DFT results

* Hf2Nb4C3P3 [C2/c]: r2SCAN resistivity times mean free path along worst axis 27.2 ×10⁻¹⁶ Ω m²
* Cs4NaAu3 [Pmm2]: r2SCAN resistivity times mean free path along worst axis 248 ×10⁻¹⁶ Ω m²
* Ga4Ag5Mg2 [Immm]: r2SCAN resistivity times mean free path along worst axis 18.5 ×10⁻¹⁶ Ω m²
* CuPd3La3 [C2/m]: r2SCAN resistivity times mean free path along worst axis 24.7 ×10⁻¹⁶ Ω m²
* TiCu4 [Pnma]: r2SCAN resistivity times mean free path along worst axis 19.8 ×10⁻¹⁶ Ω m²
* MnVB [P-62m]: r2SCAN resistivity times mean free path along worst axis 37.4 ×10⁻¹⁶ Ω m²
* Ga2InLa3 [P4/mmm]: r2SCAN resistivity times mean free path along worst axis 49.8 ×10⁻¹⁶ Ω m²
* YLaCa [P4/nmm]: r2SCAN resistivity times mean free path along worst axis 47.3 ×10⁻¹⁶ Ω m²
* AlZr2Sc [Cmcm]: r2SCAN resistivity times mean free path along worst axis 24.3 ×10⁻¹⁶ Ω m²
* Zr5GeSb3 [P63/mcm]: r2SCAN resistivity times mean free path along worst axis 32.2 ×10⁻¹⁶ Ω m²
* Al5GaIr6 [Cmmm]: r2SCAN resistivity times mean free path along worst axis 23.6 ×10⁻¹⁶ Ω m²
* YPd4Ga6 [P-6m2]: r2SCAN resistivity times mean free path along worst axis 18.2 ×10⁻¹⁶ Ω m²
* Zn2Mg6Y [P4/mmm]: r2SCAN resistivity times mean free path along worst axis 14.7 ×10⁻¹⁶ Ω m²
* BaCa2MgAu4 [R-3m]: r2SCAN resistivity times mean free path along worst axis 21.0 ×10⁻¹⁶ Ω m²
* La2PdAg3 [Pmm2]: r2SCAN resistivity times mean free path along worst axis 19.0 ×10⁻¹⁶ Ω m²
* PtNi15Fe4 [P4/mmm]: r2SCAN resistivity times mean free path along worst axis 12.8 ×10⁻¹⁶ Ω m², spin polarisation of current 72 %
* Ba3AuP [P21/m]: r2SCAN+rVV10 resistivity times mean free path along worst axis 89.5 ×10⁻¹⁶ Ω m²
* Au5RhBa12 [C2/m]: r2SCAN+rVV10 resistivity times mean free path along worst axis 63.6 ×10⁻¹⁶ Ω m²
* SrMgZnIn2 [I4mm]: r2SCAN resistivity times mean free path along worst axis 17.2 ×10⁻¹⁶ Ω m²
* RuCu3S4 [I-42m]: r2SCAN resistivity times mean free path along worst axis 69.1 ×10⁻¹⁶ Ω m²
* ReKBr6 [C2/c]: r2SCAN+rVV10 resistivity times mean free path along worst axis 448 ×10⁻¹⁶ Ω m², spin polarisation of current 100 %
* Ga2Pt3 [P63/mmc]: r2SCAN resistivity times mean free path along worst axis 54.9 ×10⁻¹⁶ Ω m²
* ZrFeZn2 [Cmcm]: r2SCAN resistivity times mean free path along worst axis 20.1 ×10⁻¹⁶ Ω m²
* Ni5SbTe2 [I4/mmm]: r2SCAN+rVV10 resistivity times mean free path along worst axis 79.7 ×10⁻¹⁶ Ω m²
* Ni7TaAs2 [I4/mmm]: r2SCAN resistivity times mean free path along worst axis 50.9 ×10⁻¹⁶ Ω m², spin polarisation of current 27 %
* ZnCoLa2C [P4/mmm]: r2SCAN resistivity times mean free path along worst axis 25.3 ×10⁻¹⁶ Ω m²
* Zn3AgMg [P21/m]: r2SCAN resistivity times mean free path along worst axis 15.7 ×10⁻¹⁶ Ω m²
* Cr3W2Ge [R-3m]: r2SCAN resistivity times mean free path along worst axis 14.3 ×10⁻¹⁶ Ω m², spin polarisation of current 2 %
* Cu3Ru6Sb8 [P-3m1]: r2SCAN resistivity times mean free path along worst axis 86.0 ×10⁻¹⁶ Ω m², spin polarisation of current 21 %
* AlGa3Ca3 [C2/m]: r2SCAN resistivity times mean free path along worst axis 42.9 ×10⁻¹⁶ Ω m²
* Sn2Ga2Y [Cmcm]: r2SCAN resistivity times mean free path along worst axis 21.1 ×10⁻¹⁶ Ω m²
* Ta3ZrCa4N8 [R-3m]: r2SCAN resistivity times mean free path along worst axis 21.5 ×10⁻¹⁶ Ω m²